crystal  space group  case  functional  result  observed
1T-PtS2  P-3m1  -  optB88-vdW  enthalpy of formation -0.58 eV per atom  formation enthalpy = -26 kcal/mol (298 K)
In₂Ga₃Al₃N₈  Pm, No. 6  (100) biaxial strain, ε = -1%  PBE0@PBE  calculated E_gap 3.34 eV  -
α-PbF2  Pnma  +1% biaxial strain in the (010) plane  r2SCAN meta-GGA  effective mass of electrons 0.84 m0  -
SrSnO₂  P2₁/m, No. 11  applied [001]–[010] shear of +2.25%  DFT (PBE)  hole effective mass (harmonic mean over directions) 2.835 m0  -
PtPdNi₂Ge₄  Pm, No. 6  (001) biaxial strain, ε = +1.2%  DFT (PBEsol)  average volume per atom 14.7 Å3/atom  -
Ga3AlN4  Pm  -2.25% biaxial strain in the (001) plane  PBE+D3(BJ)  hole effective mass (harmonic mean over directions) 0.545 m0  -
CdGe₂SiTe₅  P3m1, No. 156  (0001) biaxial strain, ε = -2.4%  DFT-LDA  average volume per atom 25.7 Å3/atom  -
Ba₂ScTaO₆  P4/mmm, No. 123  P4/mmm-type order, 67% pairs of dissimilar atoms  SCAN  effective mass of electrons 0.62 m0  -